Calculated properties

r²SCAN+rVV10 predicts that wurtzite cadmium selenide [No. 186] has a theoretical density of 5.59 g/cm^3, an energy relative to competing phases of -376 meV atom⁻¹ and a cohesive energy (E_coh) of 2.74 eV/atom. In experiments on CdSe (P63mc), the density is 5760 kg/m³ and the cohesive energy is 2.46 eV per atom (Born-Haber cycle).
r²SCAN gives Fe5Ni3 [No. 65] a theoretical density of 8.26 g/cm^3, an energy relative to competing phases of 37 meV atom⁻¹, a cohesive energy (E_coh) of 4.71 eV/atom and a D(EF) of 0.65 per eV per atom.
r²SCAN predicts that Al2TeSe2 [No. 109] has a theoretical density of 3.90 g/cm^3, an energy relative to competing phases of -21 meV atom⁻¹ and a cohesive energy (E_coh) of 3.78 eV/atom.
r²SCAN gives Sr4RuNbO8 [Cmmm] a theoretical density of 5.63 g/cm^3, an energy relative to competing phases of 13 meV atom⁻¹ and a cohesive energy (E_coh) of 5.84 eV/atom.
r²SCAN predicts that KNa(OH)2 [P21/m] has a theoretical density of 2.17 g/cm^3, an energy relative to competing phases of 26 meV atom⁻¹ and a cohesive energy (E_coh) of 3.46 eV/atom.
r²SCAN gives MnIr5 [C2/m] a theoretical density of 20.03 g/cm^3, an energy relative to competing phases of 31 meV atom⁻¹, a cohesive energy (E_coh) of 6.62 eV/atom and a D(EF) of 0.86 per eV per atom.
r²SCAN predicts that orthorhombic zinc silicon nitride [No. 33] has a theoretical density of 4.91 g/cm^3, an energy relative to competing phases of -206 meV atom⁻¹ and a cohesive energy (E_coh) of 4.90 eV/atom.
r²SCAN gives Ti2CAs [No. 194] (spin-unpolarized) a theoretical density of 5.72 g/cm^3, a cohesive energy (E_coh) of 5.97 eV/atom and a D(EF) of 0.64 per eV per atom.
GGA-PBEsol predicts that B20 RuGe has a theoretical density of 10.24 g/cm^3 and an energy relative to competing phases of 11 meV atom⁻¹.
r²SCAN+rVV10 predicts that ordered In0.2Al0.8Sb [No. 44] has a theoretical density of 4.57 g/cm^3, an energy relative to competing phases of 3 meV atom⁻¹ and a cohesive energy (E_coh) of 3.39 eV/atom.
r²SCAN gives ordered Ge0.5Si0.5O2 [No. 152] a theoretical density of 3.49 g/cm^3 and an energy relative to competing phases of 42 meV atom⁻¹.
r²SCAN gives YCo3B2 [P6/mmm] a theoretical density of 7.40 g/cm^3, an energy relative to competing phases of 34 meV atom⁻¹, a cohesive energy (E_coh) of 5.52 eV/atom and a D(EF) of 0.32 per eV per atom.
r²SCAN gives Mg2CoH5 (magnesium cobalt hydride) [No. 129] a theoretical density of 2.93 g/cm^3, an energy relative to competing phases of -59 meV atom⁻¹ and a cohesive energy (E_coh) of 2.78 eV/atom. Experiment gives it a density of 2.82 g/cm³.
r²SCAN gives MgCu2-type SrPt2 a theoretical density of 13.27 g/cm^3, an energy relative to competing phases of -74 meV atom⁻¹, a cohesive energy (E_coh) of 5.33 eV/atom and a D(EF) of 0.67 per eV per atom. Measurements on it find a density of 13.65 g/cm³ (Cu2Mg type (C15)).
r²SCAN gives MgPtBi [No. 216] a theoretical density of 10.53 g/cm^3, a cohesive energy (E_coh) of 3.83 eV/atom and a D(EF) of 0.37 per eV per atom.
r²SCAN predicts that Na4FeAl3O8 [No. 1] has a theoretical density of 2.94 g/cm^3, an energy relative to competing phases of 23 meV atom⁻¹ and a cohesive energy (E_coh) of 5.19 eV/atom.
r²SCAN predicts that FeCoSi [No. 62] has a theoretical density of 6.92 g/cm^3, an energy relative to competing phases of 107 meV atom⁻¹, a cohesive energy (E_coh) of 4.97 eV/atom and a D(EF) of 0.24 per eV per atom.
r²SCAN gives CuHgTe2 [No. 122] a theoretical density of 7.30 g/cm^3, an energy relative to competing phases of 30 meV atom⁻¹, a cohesive energy (E_coh) of 2.34 eV/atom and a D(EF) of 0.62 per eV per atom.
r²SCAN+rVV10 gives Na2BaS2 [No. 164] a theoretical density of 3.08 g/cm^3, an energy relative to competing phases of 6 meV atom⁻¹ and a cohesive energy (E_coh) of 3.86 eV/atom.
r²SCAN predicts that Rh4InAs3 [No. 6] has a theoretical density of 9.58 g/cm^3, an energy relative to competing phases of 25 meV atom⁻¹, a cohesive energy (E_coh) of 4.62 eV/atom and a D(EF) of 0.18 per eV per atom.
r²SCAN predicts that Mo2Ni3Ge [R-3m] has a theoretical density of 9.83 g/cm^3, a cohesive energy (E_coh) of 5.03 eV/atom and a D(EF) of 0.64 per eV per atom.
r²SCAN gives Ti2Ta3B6 [No. 65] a theoretical density of 10.28 g/cm^3, an energy relative to competing phases of 26 meV atom⁻¹, a cohesive energy (E_coh) of 7.30 eV/atom and a D(EF) of 0.18 per eV per atom.
r²SCAN+rVV10 gives Li4P2O8·4H2O [P21/c] a theoretical density of 2.02 g/cm^3, an energy relative to competing phases of 60 meV atom⁻¹ and a cohesive energy (E_coh) of 4.28 eV/atom.
r²SCAN gives NiSc3AlS7 [P63] a theoretical density of 3.06 g/cm^3, an energy relative to competing phases of 40 meV atom⁻¹ and a cohesive energy (E_coh) of 5.09 eV/atom.
r²SCAN gives Nd3Au3Bi4 [No. 220] a theoretical density of 11.41 g/cm^3 and an energy relative to competing phases of -60 meV atom⁻¹.
r²SCAN gives BaGe6N8 [No. 44] a theoretical density of 5.48 g/cm^3, an energy relative to competing phases of -31 meV atom⁻¹ and a cohesive energy (E_coh) of 4.60 eV/atom.
r²SCAN gives MnCo5Ga2 [No. 123] a theoretical density of 8.79 g/cm^3, an energy relative to competing phases of -24 meV atom⁻¹, a cohesive energy (E_coh) of 4.26 eV/atom and a D(EF) of 0.39 per eV per atom.
r²SCAN+U predicts that ZnCrF5 [No. 15] has a theoretical density of 4.15 g/cm^3 and an energy relative to competing phases of 48 meV atom⁻¹.
r²SCAN+U+rVV10 gives CaV4O9 [P4/n] a theoretical density of 3.84 g/cm^3 and an energy relative to competing phases of 17 meV atom⁻¹.
r²SCAN gives PuRhB4 [Cmmm] a theoretical density of 10.48 g/cm^3, an energy relative to competing phases of 16 meV atom⁻¹, a cohesive energy (E_coh) of 6.16 eV/atom and a D(EF) of 0.28 per eV per atom.
r²SCAN predicts that MgIn2N2 [No. 166] has a theoretical density of 6.43 g/cm^3, an energy relative to competing phases of 12 meV atom⁻¹ and a cohesive energy (E_coh) of 3.57 eV/atom.
r²SCAN gives CaH2 (calcium hydride) [No. 225] a theoretical density of 1.76 g/cm^3, an energy relative to competing phases of 27 meV atom⁻¹ and a cohesive energy (E_coh) of 2.90 eV/atom. As measured, CaH2 (Pnma) has a density of 1.902 g/cm³ (298 K) and a cohesive energy of 2.75 eV per atom.